Computed values

With HSE06, we obtain for Er_Li in F6GaK2Li (space group Fm-3m) (remark: further charges may be stable; 4f levels left out) a charge-state transition level (2+/0) referenced to the VBM of 7.42 eV and a charge-state transition level (2+/0) under the CBM of 1.61 eV.

Calculations on S_F in C20H4F10O6 (space group P21/c) (site 4e at 0.46 0.09 0.85) with r2SCAN+rVV10 with HSE06 band edges yield a charge-state transition level (1+/0) referenced to the VBM of 0.01 eV, a charge-state transition level (1+/0) under the CBM of 4.64 eV, a charge-state transition level (0/1−) referenced to the VBM of 2.58 eV and a charge-state transition level (0/1−) under the CBM of 2.08 eV.

With HSE06, we obtain for Bi_Te in rhombohedral bismuth(III) telluride (site 6c at 0 0 0.21) a charge-state transition level (0/1−) referenced to the VBM of 0.00 eV and a charge-state transition level (0/1−) under the CBM of 0.87 eV.

Calculations on Cd on C's site in 4H-SiC (space group P63mc) (site 2b at 1/3 2/3 0.44) with HSE06 (remark: further charges may be stable) yield a charge-state transition level (4+/3+) referenced to the VBM of 0.48 eV, a charge-state transition level (4+/3+) under the CBM of 2.67 eV, a charge-state transition level (2+/1+) referenced to the VBM of 1.43 eV, a charge-state transition level (2+/1+) under the CBM of 1.71 eV, a charge-state transition level (1+/0) referenced to the VBM of 1.86 eV and a charge-state transition level (1+/0) under the CBM of 1.28 eV.